Simulation summary

We ran PBE0-D3(BJ) on r2SCAN+rVV10 geometries on the reaction Si-C + H2S → Si-SH + H-C of one molecule with one Si-C bond in non-crystalline SiCN hydrogenated to 39 at.% H (cell formula Si₃₆N₂₂C₂₈H₅₄) (at one 1.89 Å bond picked for a low transition state and for a low product, with the attacked Si bonded to 1 H, 1 N and 2 C, and the leaving C to 1 H and 3 Si at angles of 90°, 110° and 146° to the bond) (remark: the glass is a bond-switching model) and found that its calculated zone-center band gap of the bare supercell before adding the molecule is 5.49 eV, its calculated Γ-point electronic gap of the cell in the initial state (molecule in place, not yet reacted) is 5.52 eV, its calculated E_LUMO − E_HOMO at Γ for the TS cell is 4.07 eV and its calculated E_g (supercell, Γ, product state) is 5.45 eV.